First-principles data

r2SCAN+rVV10 run on Zr3O5(O2) (Immm, no. 71) finished: formation energy = -3.15 eV per atom
r²SCAN run on InTi3N3 (P4/nmm, no. 129) finished: formation energy = -1.56 eV per atom
r2SCAN+rVV10 run on Sr3C4Te (C2/m, no. 12) finished: formation energy = -0.59 eV per atom
r²SCAN run on Li4O (I4_1/amd, no. 141) finished: formation energy = -1.01 eV per atom
r2SCAN+rVV10 run on Bi2IrO5 (C2/m, no. 12) finished: formation energy = -1.13 eV per atom
HSE06 run on Mn4Fe6O15 (C2/c) finished: formation energy = -1.78 eV per atom
r2SCAN+rVV10 run on LaW2As5 (P-1, no. 2) finished: formation energy = -0.49 eV per atom
r²SCAN run on BaHf5Sn3 (Pmmn) finished: formation energy = -0.38 eV per atom
r²SCAN run on beta-copper(I) gallium oxide finished: formation energy = -1.34 eV per atom
r²SCAN run on InHf2TaO8 (I-42m, no. 121) finished: formation energy = -3.13 eV per atom
r²SCAN run on La5Cu4AgAl15 (I4, no. 79), NSP calculation finished: formation energy = -0.50 eV per atom
r2SCAN+U run on nickelic oxide (Ni2O3) (Fdd2, no. 43) finished: formation energy = -0.83 eV per atom [expt.: Ni2O3 (phase not stated): formation enthalpy = -1.015 eV/atom]
r²SCAN run on CdZn2CrN4 (I-4, no. 82) finished: formation energy = -0.12 eV per atom
r2SCAN+rVV10 run on Ag5PO4 (I-4, no. 82) finished: formation energy = -0.84 eV per atom
r²SCAN run on W3In (P4/nmm, no. 129) finished: formation energy = 0.02 eV per atom
r2SCAN+U+rVV10 run on Y2BiNiO6 (P21/c) finished: formation energy = -2.59 eV per atom
r²SCAN run on Nb2HgZn2Al2Si2 (Cmcm) finished: formation energy = -0.27 eV per atom
r2SCAN+rVV10 run on zinc diarsenide (ZnAs2) (I4_1/amd, no. 141) finished: formation energy = -0.12 eV per atom [expt.: ZnAs2 (P21/c): formation enthalpy = -7.6 kcal/mol (298 K)]
r2SCAN+rVV10 run on Bi3InSe6 (P2_1/m, no. 11) finished: formation energy = -0.47 eV per atom
r2SCAN+U run on Fe5O8 (C2/m, no. 12) finished: formation energy = -1.52 eV per atom
r²SCAN run on RhRu2O6 (Pnnm, no. 58) finished: formation energy = -1.13 eV per atom
r²SCAN run on La3Y2Si5 (P6_3/mmc, no. 194) finished: formation energy = -0.56 eV per atom
r2SCAN+U run on double perovskite barium manganese tungstate finished: formation energy = -2.79 eV per atom
r2SCAN+rVV10 run on La2PdAgBi4 (Pccm, no. 49) finished: formation energy = -0.74 eV per atom